DFT results

[r2SCAN+D3(BJ)] chalcopyrite AISe, iridium-on-silver substitution (IrAg), 1 in 8 (remark: doubtful: the moment doesn't fit the electron count, so bands are partly filled on this k-mesh): net spin magnetisation per cell = 1.111 μ_B, maximum spin magnetic moment on a single atom = 0.599 μ_B